Computed values

CCSD(T)-corrected RPA+rSE//r²SCAN+rVV10 gives BCl3 adsorbate on the (101) surface of α-cristobalite SiO2 bearing 2.4 Me3SiO– and 2.4 OH groups per nm² (molecular adsorbate, areal density 0.61 nm⁻²) (remark: not checked against measurements; distant slab atoms move, so it may depend on the cell's size; one of several forms of this termination; at best metastable, as a reacted form is lower in r2SCAN+rVV10) an adsorption energy (negative if bound) of -0.53 eV.
r²SCAN+rVV10 predicts that iPrOH adsorbed on Si(110), with one H on each top Si atom (coverage 0.80 per nm², intact) (remark: not checked against measurements) has an adsorption energy (negative if bound) of -0.30 eV.